{"formula": "CaPtZnSi2", "sg": "I-4m2", "xc": "r2SCAN", "ε1 at 633 nm": 4.4, "imaginary permittivity ε″ at 633 nm": 9.9}
{"formula": "Y3CuGa12", "sg": "P4/mmm", "xc": "r2SCAN", "ε1 at 633 nm": -17, "imaginary permittivity ε″ at 633 nm": 35}
{"formula": "PdPtAuAl", "sg": "P4mm", "xc": "r2SCAN", "ε1 at 633 nm": -9.8, "imaginary permittivity ε″ at 633 nm": 13}
{"formula": "GeTe", "sg": "R-3m", "xc": "r²SCAN+rVV10", "ε1 at 633 nm": 21, "imaginary permittivity ε″ at 633 nm": 16}
{"formula": "Pd5Sb", "sg": "Cmmm", "xc": "r2SCAN", "ε1 at 633 nm": -7.6, "imaginary permittivity ε″ at 633 nm": 21}
{"formula": "BaAuSe3", "sg": "P21/m", "xc": "r²SCAN+rVV10", "ε1 at 633 nm": 4.8, "imaginary permittivity ε″ at 633 nm": 3.9}
{"formula": "La6RuIr", "sg": "R-3", "xc": "r2SCAN", "ε1 at 633 nm": -4.3, "imaginary permittivity ε″ at 633 nm": 18}
{"formula": "BaBi3", "sg": "Pm-3m", "xc": "r²SCAN+rVV10", "ε1 at 633 nm": -18, "imaginary permittivity ε″ at 633 nm": 16}
{"formula": "TiTaRhIr", "sg": "I-4m2", "xc": "r2SCAN", "ε1 at 633 nm": 11, "imaginary permittivity ε″ at 633 nm": 24}
{"formula": "Sr5Mg4Al", "sg": "P4/mmm", "xc": "r2SCAN", "ε1 at 633 nm": -4.0, "imaginary permittivity ε″ at 633 nm": 12}
{"formula": "LaCoNiP2", "sg": "I-4m2", "xc": "r2SCAN", "ε1 at 633 nm": -0.66, "imaginary permittivity ε″ at 633 nm": 14}
{"formula": "Ba2InBi2", "sg": "Cmc21", "xc": "r²SCAN+rVV10", "ε1 at 633 nm": 12, "imaginary permittivity ε″ at 633 nm": 10}
{"formula": "GaSn", "sg": "Pmmn", "xc": "r2SCAN", "ε1 at 633 nm": -39, "imaginary permittivity ε″ at 633 nm": 37}
{"formula": "InSn2Se4", "sg": "I-42d", "xc": "r²SCAN+rVV10", "ε1 at 633 nm": 11, "imaginary permittivity ε″ at 633 nm": 10}
{"formula": "La3Ir2", "sg": "R-3", "xc": "r2SCAN", "ε1 at 633 nm": 5.5, "imaginary permittivity ε″ at 633 nm": 22}
{"formula": "Ti3ZnN", "sg": "Pm-3m", "xc": "r2SCAN", "ε1 at 633 nm": 2.2, "imaginary permittivity ε″ at 633 nm": 25}
{"formula": "Pd3Au3Al2", "sg": "P-62m", "xc": "r2SCAN", "ε1 at 633 nm": -6.5, "imaginary permittivity ε″ at 633 nm": 8.9}
{"formula": "Sc5PdPt2", "sg": "Pbam", "xc": "r2SCAN", "ε1 at 633 nm": -2.6, "imaginary permittivity ε″ at 633 nm": 14}
{"formula": "LaZn3Ge2", "sg": "C2/m", "xc": "r2SCAN", "ε1 at 633 nm": -0.23, "imaginary permittivity ε″ at 633 nm": 25}
{"formula": "Sc4AlSnN2", "sg": "P-6m2", "xc": "r2SCAN", "ε1 at 633 nm": -0.02, "imaginary permittivity ε″ at 633 nm": 14}
{"formula": "Nb4Ru5In", "sg": "P4/mmm", "xc": "r2SCAN", "ε1 at 633 nm": 18, "imaginary permittivity ε″ at 633 nm": 29}
{"formula": "ZrIn2Al", "sg": "P4/mmm", "xc": "r2SCAN", "ε1 at 633 nm": 1.2, "imaginary permittivity ε″ at 633 nm": 20}
{"formula": "Ni4PdAu", "sg": "F-43m", "xc": "r2SCAN", "ε1 at 633 nm": -7.1, "imaginary permittivity ε″ at 633 nm": 21}
{"formula": "La2MgIr3Si4", "sg": "P-4m2", "xc": "r2SCAN", "ε1 at 633 nm": -3.4, "imaginary permittivity ε″ at 633 nm": 11}